Calculated properties

(101̄0) HfZr surface (R3̄m), 5.5 Å slab
functional: PBE
surface energy: 1.57 J/m²

(112̄0) Cs₂PtC₂ surface (P3̄m1), 8.6 Å slab
functional: PBE
surface energy: 0.28 J/m²